{"compound": "Re2SSe3", "space_group": "P-1", "system": "P substituting for Se (site 2 of 3), 1 in 18", "method": "PBEsol+SOC", "total spin moment m_s of the cell [μ_B]": 0.981, "maximum site-projected spin moment [μ_B]": 0.234, "largest single-atom μ_orb (magnitude) [μ_B]": 0.004}
{"compound": "Mo1 Ta1", "space_group": "C2/m", "system": "(0 1 0)-oriented surface, film thickness 4.5 Å", "method": "PBEsol", "D(E) averaged from about 0.2 eV below to about 0.2 eV above E_F [states/eV per atom]": 1.350}
{"compound": "SrNiAs2", "space_group": "Cmcm", "system": "(100) surface, 8.7 Å film", "method": "PBEsol", "surface energy per unit area [J m-2]": 0.93}
{"compound": "Sc3MnAl3Si2", "space_group": "P31m", "system": "neutral Sc vacancy, 27-atom cell", "method": "LDA", "remark": "not the ground state; doubtful", "total spin moment m_s of the cell [μ_B]": 5.447}
{"compound": "SnSi2Ge3", "space_group": "C2/m", "system": "(110) surface, 7.9 Å film, hydrogen-capped", "method": "SCAN+rVV10", "calculated bandgap [eV]": 1.14}
{"compound": "F1 H1 Ni1 O1", "space_group": "R3m", "method": "mTASK", "maximum site-projected spin moment [μ_B]": 1.762}
{"compound": "Au5 Sr1 Zn1", "system": "slab model of the (100) surface, ca. 11 Å thick, outermost gold exchanged for palladium", "method": "PBEsol", "remark": "doubtful", "D(E) averaged from about 0.2 eV below to about 0.2 eV above E_F [states/eV per atom]": 0.382}
{"compound": "HfZr2NbN4", "space_group": "P4/mmm", "system": "(110) surface, 11.2 Å film", "method": "HSE06", "remark": "doubtful: it includes the strain energy of another functional's geometry", "surface energy per unit area [J m-2]": 1.45}